{"compound": "PdAuSn₂", "space_group": "P-3m1, trigonal", "system": "(01-11) facet", "method": "RPBE", "γ_surf [J/m²]": 0.6}
{"compound": "Zr₆MnBi₂", "space_group": "P-62m, hexagonal", "method": "r2SCAN, with faces that a learned potential relaxed and DFT didn't", "E_f (5 nm NP, from slabs relaxed by MLIP, not DFT) [eV atom⁻¹]": -0.066}
{"compound": "CeTa₂Ru₃", "space_group": "P4/mmm, tetragonal", "method": "DFT (r2SCAN)", "net magnetization [μ_B/atom]": 0.0}
{"compound": "Ag₈Sn₃GeTe₄S₈", "space_group": "Fmm2, orthorhombic", "system": "ISPIN = 1", "method": "r2SCAN+rVV10", "ρ_calc [g/cc]": 5.43, "cohesive energy per atom [eV atom⁻¹]": 3.33}